Calculated properties

amorphous Al2O3 with 7.2 OH per nm², reaction OH* + BuNH2 → C4H10N* + H2O (BuNH2 = butylamine), 1.11 nm² cell, gas at 10 Pa
functional: transition-state theory on HSE06-D3(BJ)//r2SCAN+rVV10
remark: r2SCAN+rVV10 missed its lab check on sticking probabilities; one patch of a glass that a learned potential made; the slab has a lower form
Arrhenius activation energy of the reaction from the adsorbed state at 250 °C: 1.55 eV
log10 of the surface reaction rate constant relative to the adsorbed state, k in s⁻¹, T = 250 °C: -2.0
base-10 logarithm of the reverse rate coefficient in s⁻¹ at 250 °C: 9.7
lg of the reactive collision probability at the surface at 250 °C: -5.6

clean (0001) surface of ruthenium, reaction [C4H11O3P]* + Ru(PhEt)(Et-chd) → [C4H11O3P]Ru(PhEt)* + Et-chd (Ru(PhEt)(Et-chd) = (1-ethyl-1,4-cyclohexadiene)(ethylbenzene)ruthenium) at a full inhibitor layer of butylphosphonic acid (bound by BuPO3H2 → PC4H10O3* + ½ H2; 5.7 per nm²), less one molecule per cell,, 1.57 nm² cell, gas at 10 Pa
functional: transition-state theory on optB88-vdW//r2SCAN+rVV10
remark: not checked against measurements; from a constrained structure, not a true saddle; the reference layer relaxed to a lower form; with estimated vibrations
Arrhenius activation energy of the reaction from the adsorbed state at 250 °C: 4.51 eV
log10 of the surface reaction rate constant relative to the adsorbed state, k in s⁻¹, T = 250 °C: -28.4
lg of the reactive collision probability at the surface at 250 °C: -38.9

amorphous SiO2 with 4.1 OH per nm², reaction C4H10O3P* + H2 → BuPO3H2 + H* at a full inhibitor layer of butylphosphonic acid (bound by BuPO3H2 + OH* → PC4H10O3* + H2O; 3.4 per nm²), 1.45 nm² cell, gas at 10 Pa
functional: transition-state theory on rev-vdW-DF2//r2SCAN+rVV10
remark: r2SCAN+rVV10 missed its lab check on layers' densities and losses; one patch of a glass that a learned potential made; the slab has a lower form
Arrhenius activation energy of the reaction from the adsorbed state at 250 °C: 1.44 eV
log10 of the surface reaction rate constant relative to the adsorbed state, k in s⁻¹, T = 250 °C: -4.7
base-10 logarithm of the reverse rate coefficient in s⁻¹ at 250 °C: 3.9
Arrhenius activation energy for product desorption into the gas phase at 250 °C: 1.12 eV
log10[k_des(product) (s⁻¹)] at 250 °C: 8.6
lg of the reactive collision probability at the surface at 250 °C: -17.8

bare W(110), reaction Mo(NtBu)2(NMe2)2 → Mo(NtBu)2(NMe2)* + NMe2* (Mo(NtBu)2(NMe2)2 = bis(tert-butylimido)bis(dimethylamido)molybdenum) at a full inhibitor layer of acetic acid (bound by AcOH → C2H3O2* + ½ H2; 7.4 per nm²), less one molecule per cell,, 1.48 nm² cell, gas at 10 Pa
functional: transition-state theory on rev-vdW-DF2//r2SCAN+rVV10
remark: not checked against measurements; from a constrained structure, not a true saddle; the inhibitors move aside, over an unknown barrier; with estimated vibrations
Arrhenius activation energy of the reaction from the adsorbed state at 250 °C: 4.69 eV
log10 of the surface reaction rate constant relative to the adsorbed state, k in s⁻¹, T = 250 °C: -35.9
lg of the reactive collision probability at the surface at 250 °C: -51.9